{"formula": "rock-salt PbSe", "sg": "Fm-3m", "case": "Sn on Se's site", "xc": "HSE06", "distance from the Sn atom to its nearest neighbour, Se (charge +4) [Å]": 2.69, "displacement of the Sn atom from the lattice site (charge +4) [Å]": 2.17}